According to an estimate of Ce³⁺'s light (r2SCAN+U ΔSCF and a learned potential's force constants), LiBaAl3N4 in #87 has an estimated Stokes shift of Ce³⁺ of 0.10 eV and an estimated width of each of Ce³⁺'s two emission bands at 300 K of 132 meV.

According to r2SCAN+rVV10, the (0001) surface of ThTi6S14 in R-3 has an ionization potential of 6.46 eV.

According to DFT-r2SCAN, the (230) surface of ZnGa2SnN4 in Pmn21 has a surface energy of 1.70 J/m2.

According to DFT-r2SCAN, the L21 Co2TaAl (111) surface has a work function of 4.54 eV.

According to DFT-r2SCAN, NiRhAl2 in #225 has a volume of 12.6 Å³/atom.

At the r2SCANh level, LiCu15B16OSe31 in #1 shows an energy above competing phases of 31 meV/atom.

At the DFT-r2SCAN level, Pb2Si2O7 in #5 shows a density of 6.59 g/cm³, an energy above competing phases of 62 meV/atom and a cohesive energy of 5.27 eV/atom.

According to r2SCAN+rVV10, GaAlAs2 in #29 has a formation energy of -0.52 eV/atom.

According to DFT-HSE06, Cs2MgAuAs in #194 has a theoretical band gap of 1.20 eV.

According to DFT-r2SCAN, the SrCaYTaO6 (001) surface in #2 has a surface energy of 1.18 J/m2.

At the DFT-r2SCAN level, Hf2TaBi in #129 shows a volume of 23.7 Å³/atom.

According to r2SCAN+rVV10, Nb2PdSe6 in #14 has a magnetic moment of 0.00 μB/atom.

According to r2SCAN+U, SrNiO3 in #182 has a theoretical least direct gap of 2.08 eV.

At the DFT-r2SCAN level, MoZn2Al5 in P3 shows a magnetic moment of 0.00 μB/atom.

At the DFT-r2SCAN level, Na2InCr2S6 in C2/m (remark: the magnetic order is undecided) shows a largest atomic moment of 2.67 μB, a magnetisation of 0.26 T, a size of the spin polarisation at Fermi level of 97 % and a lead of parallel spins over the best other order of 4 meV per magnetic atom.

According to DFT-r2SCAN, Ba2SiS4 in #62 has a density of 3.85 g/cm³, an energy above competing phases of 8 meV/atom and a cohesive energy of 4.83 eV/atom. Experimentally, it has a density of 3.93 g/cm³ (orthorhombic, X-ray density).

At the DFT-r2SCAN level, V7Ge4 in #194 shows a largest atomic moment of 1.05 μB, a magnetisation of 0.00 T, a size of the spin polarisation at Fermi level of 0.00 % and a lead of parallel spins over the best other order of -15 meV per magnetic atom.

At the DFT-r2SCAN level, CaZr(PO4)2 in #62 shows a magnetic moment of 0.00 μB/atom.

According to DFT-r2SCAN, GeSi64 in P-43m has an elongation of the equilibrium shape of 1, a flatness of the equilibrium shape of 1, a mean surface energy of the equilibrium shape of 1.32 J/m², a formation energy of a 5 nm particle of 0.275 eV per atom and a sphericity of the equilibrium shape of 0.97.

At the r2SCAN+rVV10 level, Mg4In4SiTe12 in #143 shows a bulk modulus of 27 GPa.

At the DFT-r2SCAN level, CoGe in #189 shows a formation energy of -0.07 eV/atom.

At the PBE0 level, Al2PI2Br in #82 shows a theoretical band gap of 3.67 eV.

At the r2SCAN+U level, the NiAl5O9 (110) surface in #9 (remark: may be polar) shows a surface energy of 1.88 J/m2.

At the DFT-HSE06 level, BaCaZrF8 in C2/c shows a magnetic moment of 0.00 μB/atom.

According to DFT-PBEsol, ScCoAl in #62 has a density of 4.77 g/cm³, an energy above competing phases of 27 meV/atom and a states at Fermi level of 0.64 per eV per atom.

At the DFT (LDA) level, Ti3Si2 in #186 shows a shear modulus of 98 GPa and a Young's modulus of 244 GPa.

According to DFT-r2SCAN, EuAu2In4 in #62 has a bulk modulus of 69 GPa.

According to r2SCAN+U, Ni3CoO4 in #221 has a density of 6.68 g/cm³ and an energy above competing phases of 7 meV/atom.

At the DFT-r2SCAN level, Ba4CuNiTi2O12 in C2/m shows a theoretical band gap of 0.17 eV.

According to DFT-r2SCAN, Sc4SeS4 in #2 has a density of 3.59 g/cm³, an energy above competing phases of 0 meV/atom, a cohesive energy of 5.55 eV/atom and a states at Fermi level of 0.33 per eV per atom.

At the the study of doping limits (r2SCAN+rVV10, against HSE06's band edges) level, half-Heusler ZrNiGe in F-43m shows a p-type doping limit above the valence-band top of -0.35 eV and a n-type doping limit below the conduction-band bottom of -1.03 eV.

At the DFT-r2SCAN level, K2Zn3H8 in #7 shows a formation energy of -0.16 eV/atom.